Simulation summary

According to LDA, Zr3CN2 (space group P-3m1) has a DOS near EF (about ±0.2 eV) of 0.300 states/eV per atom.
At the r²SCAN+SOC level, TaVC (space group Cm) shows a DOS near EF (about ±0.2 eV) of 0.418 states/eV per atom.
According to r²SCAN-L, HfTa2NbC4 (space group Pmm2) has a DOS near EF (about ±0.2 eV) of 0.325 states/eV per atom.
At the WC level, Ta3TiW2C3 (space group P3m1) shows a DOS near EF (about ±0.2 eV) of 0.491 states/eV per atom.
At the GGA-PBEsol level, ordered W0.5Mo0.5Pt2 (space group P4/mmm) (+2.4% [001] uniaxial strain, lateral dimensions fixed) shows a DOS near EF (about ±0.2 eV) of 0.688 states/eV per atom, an E(ε) − E(0) of 11.58 meV atom⁻¹ and a σ (uniaxial, tension positive) of 9.993 GPa.
According to r²SCAN+rVV10, Lu2PbCl2 (space group R-3m) has a DOS near EF (about ±0.2 eV) of 0.134 states/eV per atom.
At the GGA-PBEsol level, Ba2NiSeO6 (space group Fm-3m) (remark: not the ground state) shows a DOS near EF (about ±0.2 eV) of 0.501 states/eV per atom, a spin polarization around the Fermi energy of -89.66 %, a G_Hill of 65.11 GPa, a Young's modulus E in the Hill approximation of 168.8 GPa, an elastic modulus C11 of 184.6 GPa and an elastic modulus C12 of 115.3 GPa.
At the mBEEF level, MoCo2 (space group Cmcm) (at 15 gigapascals) shows a DOS near EF (about ±0.2 eV) of 0.915 states/eV per atom.
According to HSE06, Pt2Pd2Hg (space group Immm) has a DOS near EF (about ±0.2 eV) of 0.618 states/eV per atom.
According to vdW-DF2, Hf2TiTe6 (space group P-3m1) (+1% (0001) biaxial strain) has a DOS near EF (about ±0.2 eV) of 0.364 states/eV per atom.
According to SOGGA, MgV2S4 (space group C2/m) (on the lattice of MgV2Se4) has a DOS near EF (about ±0.2 eV) of 0.557 states/eV per atom, a spin polarization around the Fermi energy of -10.38 % and a maximum local spin moment of 0.151 μ_B.
According to r²SCAN, infinite-layer LaNiO2 ((100)-plane biaxial strain: -3%, cell clamped out of plane) has a DOS near EF (about ±0.2 eV) of 0.128 states/eV per atom, a spin polarization around the Fermi energy of 49.73 % and a maximum local spin moment of 0.889 μ_B.
At the r²SCAN level, TaFePtPd (space group I-4m2) shows a DOS near EF (about ±0.2 eV) of 0.692 states/eV per atom, an average electron speed at the Fermi level of 2.976 10⁵ m/s, a spin polarization around the Fermi energy of -55.42 % and a maximum local spin moment of 2.613 μ_B.
At the WC level, SrCd2Sn2 (space group I4/mmm) (at the lattice parameters of SrCd2Ge2) shows a DOS near EF (about ±0.2 eV) of 0.395 states/eV per atom.
According to r²SCAN, Bi3Sb2S (space group P-3m1) has a DOS near EF (about ±0.2 eV) of 0.582 states/eV per atom.
At the HSE06 level, W4GaC2As (space group P-6m2) shows a DOS near EF (about ±0.2 eV) of 0.451 states/eV per atom.
According to SCAN, FeIrSi2 (space group P4/mmm) has a DOS near EF (about ±0.2 eV) of 0.411 states/eV per atom and an average electron speed at the Fermi level of 5.397 10⁵ m/s.
According to rev-vdW-DF2, Ti2HfZn (space group I4/mmm) (on the lattice of Ti2NbZn) has a DOS near EF (about ±0.2 eV) of 0.800 states/eV per atom and an average electron speed at the Fermi level of 2.370 10⁵ m/s.
At the HSE06 level, Ru (space group Fm-3m) shows a DOS near EF (about ±0.2 eV) of 0.774 states/eV per atom and an average electron speed at the Fermi level of 9.418 10⁵ m/s.
According to rev-vdW-DF2, Sr2CuN2 (space group I4/mmm) has a DOS near EF (about ±0.2 eV) of 0.744 states/eV per atom.
At the WC level, MnAu2Ga (space group Fm-3m) (+2.4% [110] uniaxial strain, lateral dimensions fixed) shows a DOS near EF (about ±0.2 eV) of 0.437 states/eV per atom, an average electron speed at the Fermi level of 7.634 10⁵ m/s, a spin polarization around the Fermi energy of -19.82 % and a maximum local spin moment of 3.929 μ_B.
At the AM05 level, HfTaCSb (space group P6_3mc) shows a DOS near EF (about ±0.2 eV) of 0.320 states/eV per atom.
According to HSE06, Pt2AuZn (space group Pmm2) has a DOS near EF (about ±0.2 eV) of 0.295 states/eV per atom and an average electron speed at the Fermi level of 8.934 10⁵ m/s.
At the HSE06 level, MgLaNi2P2 (space group P-3m1) shows a DOS near EF (about ±0.2 eV) of 0.329 states/eV per atom.